{"compound": "Sc-Ni-Pt-Cu compound Sc4Ni2PtCu", "space_group": "R-3m", "method": "r²SCAN", "quadrupole coupling size (Cu) [MHz]": 2.28, "highest NQR line (Cu) [MHz]": 1.14}
{"compound": "NaLi6SbO6", "space_group": "R-3m", "method": "r²SCAN", "quadrupole coupling size (Li) [MHz]": 0.195, "highest NQR line (Li) [MHz]": 0.099, "field gradient Vzz (Sb) [×10²¹ V/m²]": 3.12, "field gradient's asymmetry (Sb)": 0.00, "quadrupole coupling size (Sb) [MHz]": 40.9, "highest NQR line (Sb) [MHz]": 12.3}
{"compound": "C12H12N4NiO4", "space_group": "Fddd", "method": "r2SCAN+rVV10", "quadrupole coupling size (O) [MHz]": 6.52, "highest NQR line (O) [MHz]": 1.81}
{"compound": "Ni-Pt-Cu-Sn compound NiPtCuSn", "space_group": "Pmmm", "method": "r²SCAN", "quadrupole coupling size (Cu) [MHz]": 26.4, "highest NQR line (Cu) [MHz]": 13.5, "field gradient Vzz (Sn) [×10²¹ V/m²]": -4.72, "field gradient's asymmetry (Sn)": 0.11}
{"compound": "La-Ru-Ga compound LaRu2Ga2", "space_group": "I4/mmm", "method": "r²SCAN", "quadrupole coupling size (Ru) [MHz]": 102, "highest NQR line (Ru) [MHz]": 30.6, "field gradient Vzz (Ga) [×10²¹ V/m²]": -2.15, "field gradient's asymmetry (Ga)": 0.00, "quadrupole coupling size (Ga) [MHz]": 8.87, "highest NQR line (Ga) [MHz]": 4.44}
{"compound": "Rb2Hg3ZnF12", "space_group": "R-3m", "method": "r²SCAN", "quadrupole coupling size (Zn) [MHz]": 1.26, "highest NQR line (Zn) [MHz]": 0.378}
{"compound": "potassium silver hafnium telluride (K2Ag2HfTe4)", "space_group": "C222", "method": "r2SCAN+rVV10", "quadrupole coupling size (Hf) [MHz]": 105, "highest NQR line (Hf) [MHz]": 22.2, "field gradient Vzz (Te) [×10²¹ V/m²]": 15.0, "field gradient's asymmetry (Te)": 0.84}
{"compound": "cesium strontium manganese bromide (CsSrMn2Br8)", "space_group": "P-3", "method": "r2SCAN+U+rVV10", "quadrupole coupling size (Sr) [MHz]": 17.1, "highest NQR line (Sr) [MHz]": 2.86, "field gradient Vzz (Mn) [×10²¹ V/m²]": -0.98, "field gradient's asymmetry (Mn)": 0.00, "quadrupole coupling size (Mn) [MHz]": 7.83, "highest NQR line (Mn) [MHz]": 2.35}